Calculations on Sr2CrBr6 in P21/c with HSE06 hybrid DFT yield a calculated smallest direct band-gap energy Eg,dir of 2.96 eV.
Calculations on BiVO4 in Pnna with r2SCAN meta-GGA yield a calculated smallest direct band-gap energy Eg,dir of 2.66 eV and a calculated band-gap energy (incl. SOC) of 2.41 eV.
Calculations on nitrate of potash phase IV in Pnma with HSE06 hybrid DFT yield a calculated smallest direct band-gap energy Eg,dir of 5.49 eV and a calculated band-gap energy (incl. SOC) of 5.48 eV.
Calculations on Sr3CaTe4 in Cmmm with HSE06 hybrid DFT yield a calculated smallest direct band-gap energy Eg,dir of 2.39 eV, a calculated band-gap energy (incl. SOC) of 2.09 eV and a calculated direct gap Eg,dir with spin-orbit coupling included of 2.09 eV.
Calculations on KCu2CrCl8 in P-1 with r²SCAN+U+rVV10 yield a calculated smallest direct band-gap energy Eg,dir of 0.92 eV.
Calculations on LiScVF6 in P42nm with HSE06 hybrid DFT yield a calculated smallest direct band-gap energy Eg,dir of 3.71 eV.
Calculations on Li2ZnSiSe4 in Pc with HSE06 hybrid DFT yield a calculated smallest direct band-gap energy Eg,dir of 3.78 eV and a calculated band-gap energy (incl. SOC) of 3.66 eV.
With r2SCAN meta-GGA, we obtain for CaMg5As4 in P-3m1 a calculated smallest direct band-gap energy Eg,dir of 1.92 eV.
With HSE06 hybrid DFT, we obtain for calcium hafnium oxide (CaHfO3) in Imma a calculated smallest direct band-gap energy Eg,dir of 5.66 eV, a calculated band-gap energy (incl. SOC) of 5.63 eV and a calculated direct gap Eg,dir with spin-orbit coupling included of 5.63 eV.
With HSE06 hybrid DFT, we obtain for C12H15ClO3 in P-1 a calculated smallest direct band-gap energy Eg,dir of 4.07 eV and a calculated band-gap energy (incl. SOC) of 4.01 eV.
Calculations on BaSc2Si3O10 in P21/m with HSE06 hybrid DFT yield a calculated smallest direct band-gap energy Eg,dir of 6.88 eV and a calculated band-gap energy (incl. SOC) of 6.84 eV.
With HSE06 hybrid DFT, we obtain for C18H17FO4 in P-1 a calculated smallest direct band-gap energy Eg,dir of 2.56 eV and a calculated band-gap energy (incl. SOC) of 2.54 eV.